Calculated properties

Within DFT (r2SCAN), intermetallic HfZrMnCo in F-43m, no. 216 is found to have a density of states at the Fermi level of 0.39 per eV per atom.
Within r²SCAN shifted to the HSE06 gap, KSrTbWO<sub>6</sub> in F-43m, no. 216 is found to have a photon energy at which the direct absorption coefficient reaches 10 μm⁻¹ of 4.56 eV, a direct absorption coefficient at 589 nm of 0.00 per μm and an ideal PCE at 0.5 μm absorber thickness (direct transitions only) of 0.0 %.
intermetallic Zr<sub>2</sub>RhGa<sub>2</sub> in C2/m, no. 12 was studied in DFT (r2SCAN), where its electric field gradient (EFG) V<sub>zz</sub> at rhodium nuclei equals -6.21 ×10²¹ V/m² and its η<sub>Q</sub>(Rh) equals 0.14.
Within hybrid DFT (HSE06), Ag<sub>4</sub>MgF<sub>7</sub> (silver magnesium fluoride) in C2/m, no. 12 is found to have a calculated band gap of 0.0 eV.
Within r²SCAN+rVV10, Sn<sub>5</sub>(BF<sub>4</sub>)F<sub>9</sub> in P2<sub>1</sub>/c, no. 14 is found to have an effective mass m<sub>n</sub>* for electrons 9° away from the c axis of 2.7 m0, an effective electron mass in the b direction of 7.4 m0 and an electron effective mass at 9° from the normal to the bc plane of 7.8 m0.
K<sub>4</sub>ScNp<sub>3</sub>O<sub>12</sub> (potassium scandium neptunium oxide) in C2/m, no. 12 was studied in r²SCAN+U, where its number of electrons in occupied 5f states per Np atom equals 3.6, its centre of gravity of the occupied Np 5f states with respect to the top of the valence band equals -2.12 eV, its number of electrons in occupied 2p states per O atom equals 4.7 and its centre of gravity of the occupied O 2p states with respect to the top of the valence band equals -2.85 eV.
intermetallic TaCrNi<sub>14</sub> in P4/mmm, no. 123 was studied in DFT (r2SCAN), where its density of states at the Fermi level equals 1.20 per eV per atom.
Within hybrid DFT (HSE06), NaCrW<sub>2</sub>O<sub>8</sub> (sodium chromium tungsten oxide) in P2/c, no. 13 is found to have a calculated smallest direct gap of 3.48 eV and a calculated band-gap energy (incl. SOC) of 3.45 eV.
Cs<sub>2</sub>RbAlSb<sub>2</sub> (cesium rubidium aluminum antimonide) in Ibam, no. 72 was studied in DFT (r2SCAN), where its r²SCAN bandgap excluding SOC equals 1.14 eV.
Within hybrid DFT (HSE06), normal spinel MgIn<sub>2</sub>S<sub>4</sub> is found to have a calculated smallest direct gap of 2.75 eV and a calculated band-gap energy (incl. SOC) of 2.73 eV.
Within hybrid DFT (HSE06), Ba<sub>4</sub>AgCuO<sub>6</sub> (barium silver copper oxide) in Cmcm, no. 63 is found to have a calculated smallest direct gap of 2.42 eV and a calculated band-gap energy (incl. SOC) of 2.27 eV.
Within r²SCAN+rVV10, SrMgCl4 in I41/a is found to have an effective mass of conduction electrons within the a–b plane of 0.39 m0 and an electron effective mass m<sub>e</sub>* along the c direction of 0.42 m0.
ZnBeSi2N4 in I-4 was studied in DFT (r2SCAN), where its electric field gradient (EFG) V<sub>zz</sub> at zinc nuclei equals 1.23 ×10²¹ V/m², its η<sub>Q</sub>(Zn) equals 0.00, its Zn NQCC (absolute value) equals 3.61 MHz, its highest-frequency Zn NQR line equals 1.08 MHz, its electric field gradient (EFG) V<sub>zz</sub> at beryllium nuclei equals 0.192 ×10²¹ V/m² and its η<sub>Q</sub>(Be) equals 0.00.
intermetallic ScMg<sub>4</sub>Ag<sub>5</sub> in P4/mmm, no. 123 was studied in DFT (r2SCAN), where its number of electrons in occupied 3d states per Sc atom equals 1.9, its centre of gravity of the occupied Sc 3d states with respect to the Fermi energy equals -1.73 eV, its number of electrons in occupied 4d states per Ag atom equals 9.9 and its centre of gravity of the occupied Ag 4d states with respect to the Fermi energy equals -5.34 eV.
Within r²SCAN+rVV10, Y<sub>2</sub>MnSe<sub>4</sub> (yttrium manganese selenide) in Fd-3m, no. 227 is found to have a formation energy of -1.8 eV/atom.
Sc4Ni2RhCu in R-3m was studied in DFT (r2SCAN), where its PDOS(E<sub>F</sub>) of scandium 3d orbitals per eV per atom of Sc equals 0.52, its PDOS(E<sub>F</sub>) of nickel 3d orbitals per eV per atom of Ni equals 0.46, its PDOS(E<sub>F</sub>) of rhodium 4d orbitals per eV per atom of Rh equals 0.24 and its PDOS(E<sub>F</sub>) of copper 3d orbitals per eV per atom of Cu equals 0.091.